{"compound": "amorphous InGaZnO4 cooled from the melt at 270 K/ps", "system": "O atom (bonded to 3 In and 1 Zn at 2.01 to 2.19 Å), no defects, quench #3", "method": "r2SCAN meta-GGA", "remark": "such values missed their lab check; a learned potential made the glass; the sign means little, as η is near 1", "electric quadrupole coupling constant C_Q of the O-17 nucleus [MHz]": -2.55, "η_Q": 0.90}
{"compound": "hydroxylated monoclinic HfO2(-111) slab carrying 2.3 bridging and 2.3 terminal OH groups per square nanometer", "system": "band of the C-C stretch of CH bonded to two C (the 2nd highest in wavenumber of 3 such; one mode per cell) at the reacting site after the step OH* + aniline → NHPh* + H2O, simulation cell of 1.3 nm²", "method": "DFT (PBEsol)", "remark": "not checked against measurements; the product may have lower forms", "per-cell infrared absorption intensity for light polarized normal to the surface [km/mol]": 0.1}
{"compound": "CH3OH adsorbed on the Si-terminated (112) surface of tetragonal WSi2", "method": "detailed balance with unit sticking on optB88-vdW//rev-vdW-DF2", "remark": "the same calculation in rev-vdW-DF2 missed its lab check on binding energies", "log10 k_des (s⁻¹) at 200 °C": 9.3, "log10 k_des (s⁻¹) at 300 °C": 10.4, "log10 k_des (s⁻¹) at 400 °C": 11.2}
{"compound": "gas-phase EI fragmentation SiHF2I + e⁻ → [SiHFI]⁺ + F + 2e⁻", "method": "B2GP-PLYP-D3(BJ)//ωB97X-D3(BJ)", "remark": "not checked against measurements", "reaction threshold energy from thermochemistry at 0 K [eV]": 14.28}
{"compound": "hexagonal lutetium ruthenium boride LuRu3B2", "space_group": "P6/mmm", "method": "r²SCAN with spin–orbit coupling", "remark": "not checked against measurements; the lattice has imaginary phonons at 295 K in one or more functionals", "total Fermi surface area, summed over both spins [Å⁻²]": 26.5, "mean Fermi velocity v_F [×10⁵ m/s]": 4.46, "DOS at E_F [states/(eV atom)]": 0.587}
{"compound": "reaction cyclo[CH(SiH)CHCHCHCH]* → cyclo[CH(Si)CHCHCHCH]* + H* on Si-terminated ZrSi2(021) (axes c < a < b)", "method": "harmonic transition-state theory on RPBE//rev-vdW-DF2", "remark": "the barrier may be too low, as DFT didn't follow the whole path", "200 °C forward rate constant, log10(k/s⁻¹)": 13.0, "300 °C forward rate constant, log10(k/s⁻¹)": 13.1, "400 °C forward rate constant, log10(k/s⁻¹)": 13.1, "log10(k_rev/s⁻¹) at 300 °C, per site at unit coverages": 4.6}
{"compound": "isolated neutral P–Br diatomic system", "system": "ΔE = E_pair − ΣE_atom, lowest electronic state identified", "method": "scalar-relativistic MP2", "remark": "not checked against measurements", "V(r = 1 Å) [eV]": 100.1, "V(r = 1.1 Å) [eV]": 66.53, "V(r = 1.2 Å) [eV]": 43.01, "V(r = 1.3 Å) [eV]": 26.82, "V(r = 1.4 Å) [eV]": 15.92, "V(r = 1.5 Å) [eV]": 8.709}
{"compound": "2H-MoSe2", "system": "P_{i}", "method": "DD-RSH-CAM", "nearest-neighbour distance d_NN of P (neighbour: Se), charge 0 [Å]": 2.09, "nearest-neighbour distance d_NN of P (neighbour: Se), charge -1 [Å]": 2.06}
{"compound": "cubic Mo", "space_group": "Im-3m", "system": "Hf_Mo at the unstable stacking fault along the 1/2[11-1] slip path on (112)", "method": "r2SCAN meta-GGA", "Q_Bader(Hf), site nearest the fault plane [e]": 1.17, "d_min(Hf–X) at the site nearest the fault plane, X = any neighboring atom [Å]": 2.782, "hafnium Bader net charge away from the fault (bulk-like site) [e]": 1.18, "distance between Hf and its closest neighboring atom, far from the fault [Å]": 2.777, "V_rel (far from the fault) [Å³]": 4.1}
{"compound": "the reaction CO* → C* + O* on Ru(10-15) precovered with 14.8 O per nm²", "system": "1.35 nm² cell", "method": "rev-vdW-DF2", "remark": "this method missed its lab check on clean surfaces' barriers; the surface itself rearranges; the layer rearranges into a higher form than its reference, and a lower one may exist; the barrier may be too high, as the path starts above the reactants' lowest state; the search may have missed a lower arrangement of the layer", "reverse activation barrier from the separately adsorbed products [eV]": 0.79}
{"compound": "rutile TiO2 with 1 Sn for Ti in 8 formula units", "system": "(110) film clamped to the lattice of MoO2, space group Cm, the ideal rutile cell's axes a ≤ b, single domain at 0 K and fixed strain", "method": "DFT (PBEsol)", "remark": "the same calculation in r2SCAN+rVV10 missed its lab check; the cell is polar, so this may be a frozen ferroelectric's response; undoped rutile TiO2 comes out much too soft", "isotropic average of the static dielectric tensor": 66.9, "out-of-plane ε(0)": 98.2, "a-axis static dielectric constant": 63.3, "b-axis static dielectric constant": 63.3, "static relative permittivity along the c axis": 74.1}
{"compound": "methylated a-SiO2 (SiOCH model) with 2.8 Si-CH3 and 1.4 OH per nm²", "system": "benzenethiol adsorbed, supercell area of 1.45 nm²", "method": "transition-state theory on HSE06-D3(BJ)//r²SCAN+rVV10", "remark": "not checked against measurements; one patch of a glass that a learned potential made; the slab may have a lower form", "Arrhenius activation energy for molecular desorption (250 °C) [eV]": 0.86, "150 °C rate constant for desorption as the intact molecule, as log10(k/s⁻¹)": 6.7, "250 °C rate constant for desorption as the intact molecule, as log10(k/s⁻¹)": 8.7, "350 °C rate constant for desorption as the intact molecule, as log10(k/s⁻¹)": 10.0, "450 °C rate constant for desorption as the intact molecule, as log10(k/s⁻¹)": 11.0}
{"compound": "β-Si3N4", "space_group": "P6_3/m", "system": "V_{N}–Ge_{Si} pair, charge -1, on the N site with 3 Si at 1.73 to 1.74 Å, atom: Si with 3 N at 1.73 to 1.80 Å, 1.7 Å from the defect", "method": "r2SCAN meta-GGA", "remark": "the vacancy's electrons may be shared out unevenly", "ground-state q_Bader(Si) [e]": 2.08, "change in Si Bader charge relative to the perfect crystal [e]": -1.03}
{"compound": "cuprite Cu2O", "system": "N_{O}, most stable configuration of each charge state", "method": "DD-r²SCAN", "remark": "the supercell may bias an open shell's anisotropy; not checked against measurements", "minimum principal component of the elastic dipole tensor for q = 0 (positive = expansive) [eV]": -2.2, "intermediate principal elastic dipole component, charge 0 (sign convention: positive = expansive) [eV]": -0.7, "highest principal component of the elastic dipole tensor, P_max (charge state 0, positive for expansion of the host) [eV]": -0.5}
{"compound": "clean Si(001)-(2×1)", "system": "reaction AsH2C(CH3)3(g) → AsHC(CH3)3* + H* (dissociative adsorption) at the two atoms of one dimer (bare Si and bare Si), surface supercell of 2.36 nm²", "method": "transition-state theory on HSE06-D3(BJ)//r²SCAN+rVV10", "remark": "r2SCAN+rVV10 missed its lab check on barriers", "base-10 logarithm of the rate constant (s⁻¹) at 400 °C, with the adsorbed state as the initial state": 8.6, "base-10 logarithm of the rate constant (s⁻¹) at 600 °C, with the adsorbed state as the initial state": 9.6, "base-10 logarithm of the rate constant (s⁻¹) at 800 °C, with the adsorbed state as the initial state": 10.3, "base-10 logarithm of the rate constant (s⁻¹) at 1000 °C, with the adsorbed state as the initial state": 10.7}
{"compound": "second transition state in the aqueous cleavage of the Si-N bond of Si(OH)3-NHSiH3 (a cluster model of silicon nitride) by H3PO4 with H3O⁺", "system": "3 further explicit waters, etchant at 1 mol/L, its parts already together, associative path; at this point: Si-N breaks", "method": "ωB97M-V/SMD//B3LYP-D4", "Wiberg index of the scissile Si–N bond to the leaving group": 0.17, "q_IAO(central Si) [e]": 1.91, "IAO partial charge of the leaving nitrogen atom [e]": -0.99}
{"compound": "near-interface V_O for SiO2 on the polar c-plane faces of 4H-SiC", "system": "0.9 Å deep in amorphous SiO2 measured from interface 1, SiO2 on the (0001) Si face of 4H-SiC", "method": "r2SCAN meta-GGA", "remark": "one site in one model; a metastable level in HSE06; the same calculation in HSE06 missed its lab check", "E(+2/+1) − E_V in terms of the 4H-SiC valence band edge [eV]": 0.31}
{"compound": "amorphous oxide with a metal composition of In:Ga:Zn = 2:1:2", "system": "Ga atom (bonded to 4 O at 1.83 to 1.85 Å), no defects, quench #3", "method": "r²SCAN with semicore states", "remark": "such values missed their lab check; a learned potential made the glass", "nuclear quadrupole coupling constant C_Q of ⁷¹Ga [MHz]": -12.7}
{"compound": "amorphous Ga-Zn-O with Ga:Zn = 1:5", "system": "Zn atom (bonded to 4 O; 3.22 Å from the defect) at interstitial H (charge -1; as H on metal; nearest metals Zn at 1.6 Å, Zn at 1.8 Å, Zn at 2.6 Å, Ga at 2.9 Å and Zn at 3.2 Å)", "method": "r2SCAN meta-GGA", "remark": "such values missed their lab check; a learned potential made the glass; usually not the lowest form at this charge", "nuclear quadrupole coupling constant C_Q of ⁶⁷Zn [MHz]": -19.2, "η_Q": 0.83}
{"compound": "Nb-N bond-breaking reaction in wet etching of an oxidized niobium nitride surface (modeled as the cluster NbO(OH)2-NHNbO(OH)2) by aqueous HF", "system": "extra explicit waters: 3, etchant: 1 M, path: new group binds to the metal first", "method": "LC-ωPBE-D3(BJ)/SMD//B3LYP-D4", "remark": "this method missed its lab check; in ωB97M-V/SMD it lies below a neighboring minimum, so is no barrier from that side; the vibrations don't confirm a saddle; includes the metal's uptake of water; the metal may hold too few waters; forms with a further bridge, which can be much lower, were left out", "relative Gibbs energy of TS1 (Nb-F bond forming and H transfer, 25 °C, separated reactants taken as zero) [kJ/mol]": -49.9}
{"compound": "dissociative electron capture by gaseous C5F12 to give CF3CFCF2CF2CF3 + F⁻", "system": "parent molecule: perfluoropentane", "method": "ωB97M-V//ωB97X-D3(BJ)", "remark": "not checked against measurements", "reaction threshold energy from thermochemistry at 0 K [eV]": 1.58}
{"compound": "Cl adsorbed on free-standing single-layer 2H-MoTe2", "method": "r²SCAN+rVV10", "favored charge state with the Fermi energy at the gap centre [e]": -1}
{"compound": "1T-ZrSe2 (monolayer, free-standing), defect: F adatom", "method": "HSE06 hybrid DFT", "remark": "depends on the cell's size; the carrier is lower when delocalised; the same atoms are lower as another defect; such values missed their lab check", "(+1/0) donor level above the valence band [eV]": -0.10, "donor ionization energy (+1/0) [eV]": 1.30, "(+1/0) charge transition level relative to the vacuum level [eV]": -6.28}
{"compound": "4H-SiC", "system": "Ti_{i}, 4H polytype, charge 0, spin 1, about Cs symmetry, nucleus: Ti with 6 C at 2.13 to 2.36 Å and 6 Si at 2.20 to 2.46 Å, part of the defect and with the most spin", "method": "DD-PBE0 on HSE06 geometries", "remark": "transition-metal guests' couplings missed their lab check; the ground state is unsure; much of the isotropic part may be the PAW potential's error; the orbital term is left out, and may be large", "⁴⁷Ti Fermi contact term a_iso [MHz]": 16.2}
{"compound": "slab model of the orthorhombic Pbcn ZrO2 (110) surface (free-standing, 4 cation layers)", "system": "indices defined for lattice constants 5.0, 5.6, 5.2 Å, nothing adsorbed", "method": "HSE06 on r²SCAN+rVV10 geometries", "remark": "this method missed its lab check; the Pbcn crystal isn't quite a minimum; it may have no barrier to the lower form; only metastable; the k-mesh can miss a band edge", "IE from the bulk valence band edge (two-face mean) [eV]": 7.29}
{"compound": "corundum (Al2O3)", "system": "C_{i}, q = +4, without phonon-carrier scattering, orientational average", "method": "PBEsol (partly with r²SCAN force constants) + T-matrix and Boltzmann transport", "remark": "the same calculation in r2SCAN missed its lab check on dopants that give free carriers; the defect's scattering is probably a little low", "defect density threshold for 10% suppression of κ_ph at T = 300 K [cm^-3]": 2.7e+19, "defect density threshold for 50% suppression of κ_ph at T = 300 K [cm^-3]": 5.2e+20}
{"compound": "amorphous In-Zn oxide (In:Zn = 1:2)", "system": "Zn atom (bonded to 4 O; 3.79 Å from the defect) at an O vacancy (charge +2; the missing O was bonded to 4 In; nearest metals In at 2.4 Å, In at 2.4 Å, In at 2.5 Å, In at 2.7 Å and Zn at 3.0 Å)", "method": "LAK on r²SCAN geometries", "remark": "such values missed their lab check; a learned potential made the glass; the structure isn't a minimum in HSE06", "nuclear quadrupole coupling constant C_Q of ⁶⁷Zn [MHz]": -17.9}
{"compound": "amorphous oxide with a metal composition of In:Ga:Zn = 1:2:1", "system": "O atom (neighbours Ga at 1.83 Å (which has 4 O), Ga at 1.90 Å (4 O), Zn at 2.08 Å (4 O); 2.48 Å from the defect) at an O vacancy (charge +2; the missing O was bonded to 1 In, 2 Ga and 1 Zn; nearest metals Ga at 2.4 Å, Zn at 2.5 Å, In at 2.5 Å, Ga at 2.8 Å and Ga at 3.6 Å)", "method": "LAK on r²SCAN geometries", "remark": "such values missed their lab check; a learned potential made the glass", "electric quadrupole coupling constant C_Q of the O-17 nucleus [MHz]": 5.66, "η_Q": 0.20}
{"compound": "an N vacancy near the interface of Si3N4 on the polar faces of Al0.25Ga0.75N", "system": "2.3 Å into the amorphous Si3N4 from interface 2, the N face, (000-1), of Al0.25Ga0.75N against Si3N4, at a site bonded to 3 Si", "method": "HSE06 hybrid DFT", "remark": "one site in one model; a metastable level; the defect moves or rebonds away from this site; a nearby site is lower; a lower state of another sort isn't counted; not converged with the cell's size; this method missed its lab check", "thermodynamic charge-state transition energy (+2/+1) from the valence band top of Al0.25Ga0.75N [eV]": 2.21, "thermodynamic transition level (+2/+1), energy below the conduction band edge of Al0.25Ga0.75N [eV]": 1.51, "thermodynamic charge-state transition energy (+2/+1) measured from the valence band top of amorphous Si3N4 [eV]": 1.63, "energy from the +2/+1 transition level up to the amorphous Si3N4 CBM [eV]": 2.81}
{"compound": "(001)Ge/GeO2 structure (model no. 2)", "system": "O atom (bonded to 2 Ge at 1.76 Å with an angle of 143°; 1.7 Å into the Ge from the interface) in a stack", "method": "r²SCAN ΔSCF on HSE06 geometries", "remark": "atoms' shifts narrowly missed their lab check; one small model of the interface; includes this model's interface dipole", "O 1s CLS vs. mean BE inside a-GeO2 [eV]": -1.15}
{"compound": "bare Ge(100) in the p(2×2) buckled-dimer reconstruction", "system": "surface Ge atom (bonded to 3 Ge, and to O of the adsorbate; 3.3 Å below the adsorbate-free surface's top heavy atom) beside reacted O2 (split into 2 × O (on Ge)), adsorbate coverage of 0.78 per nm²", "method": "r²SCAN ΔSCF on r²SCAN+rVV10 geometries", "remark": "a 3p hole stands in for the 3d one; other products may be lower", "binding energy E_b of the germanium 3d5/2 level with respect to the vacuum level of the surface without adsorbates (calibrated to one measured line) [eV]": 34.29, "Ge 3d5/2 binding energy shift relative to the substrate peak [eV]": 0.49, "Ge 3d5/2 core-level shift excluding final-state screening, relative to the same line of the substrate [eV]": 0.34, "final-state component of the Ge 3d5/2 CLS (referenced to the substrate line) [eV]": 0.15}
{"compound": "one Ag atom on free-standing pristine monolayer 1H-WSe2", "method": "r²SCAN+rVV10", "remark": "this method missed its lab check", "−ΔE_ads at the most stable site, relative to the free atom [eV]": 0.71, "relative energy of the permeation transition state (reference: isolated atom) [eV]": 3.85, "most favorable site energy measured from bulk silver [eV]": 2.46, "energy of the penetration transition state referenced to bulk Ag [eV]": 7.01}